Computed values

a-InGaZnO4 (low density, 5.24 g/cc), O atom (bonded to 2 In and 1 Ga; 2.80 Å from the defect) at an O vacancy holding one H (charge -1; as H on metal; the missing O was bonded to 1 In, 1 Ga and 1 Zn; nearest metals Zn at 1.6 Å, Ga at 2.1 Å, In at 2.7 Å, In at 3.6 Å and In at 3.7 Å); r2SCAN meta-GGA (remark: not checked against measurements; a learned potential made the glass; metals trap two of the electrons, and in HSE06 such forms are almost never as stable as charge +1; includes a lasting rearrangement of the glass; without the cell's charged background, about 0.2 eV higher per unit of positive charge; with the core hole its sign may differ); initial-state O 1s binding-energy shift (relative to its element's mean in the defect-free film) 0.39 eV; initial-state O 1s binding-energy shift (relative to the same atom without the defect) 0.04 eV